Simulation summary

Formula, Space group, System, Method, Result
orthorhombic SrBa2S3, "Immm, #71", -, PBEsol, mean atomic volume 30 Å^3/atom
(11-20)-oriented hexagonal SnCsSb surface, "P6_3mc, #186", slab thickness = 9.0 Å, HSE06, surface energy σ 0.3 J m⁻²